First-principles data

1. ordered In0.5Ga0.5N (I-42d, #122): DFT-PBE calculated density 6.410 g/cm3, mean nearest-neighbor separation 2.031 angstrom, a 4.820 angstrom, unit cell dimension c 9.480 angstrom, ⟨d⟩ from the Ga site to its 4 NNs 1.981 angstrom